{"formula": "ZnBeTe2", "sg": "P-4m2, #115", "xc": "HSE06 hybrid DFT", "computed least direct gap [eV]": 2.83, "computed band gap with spin-orbit coupling [eV]": 2.15, "density [g/cm³]": 5.36, "energy above competing phases [meV/atom]": 26}
{"formula": "CuBe2GaTe4", "sg": "I-4", "case": "interstitial H", "xc": "r²SCAN+rVV10, against HSE06's band edges", "defect's donor level, below the conduction-band bottom [eV]": 0.93, "defect's acceptor level, above the valence-band top [eV]": 0.68, "defect's deepest level, from the nearer band edge [eV]": 0.68, "formation energy of interstitial H⁺ at the valence-band top [eV]": 1.49}
{"formula": "TiWBi", "sg": "P4/nmm, #129", "xc": "r2SCAN meta-GGA", "shear modulus [GPa]": 22, "Young's modulus [GPa]": 59}
{"formula": "Cu3Be2B3Te8", "sg": "Pc, #7", "xc": "r²SCAN+rVV10", "computed band gap [eV]": 1.15}